Calculated properties

## V8Zn [I4/mmm], neutral V vacancy (next to 12 V and 2 Zn), 27-atom cell, Zn-rich
SOGGA11 results
remark: doubtful: it includes the strain energy of another functional's geometry
formation energy: 1.73 eV

## Co3AgCu3 [R3m], (11-20) surface, 5.1 Å film
DFT-LDA results
density of states within about 0.2 eV of the Fermi level: 0.794 states/eV per atom
spin polarisation near the Fermi level: -56.04 %
largest spin moment on one atom: 1.811 μB

## L10 VIr [P4/mmm], Pt substituting for Ir, 1 in 16
HLE17 results
density of states within about 0.4 eV of the Fermi level: 1.136 states/eV per atom

## Ti2Pd2Ni2InAl [P-4m2]
GGA-PBEsol results
density of states within about 0.4 eV of the Fermi level: 0.769 states/eV per atom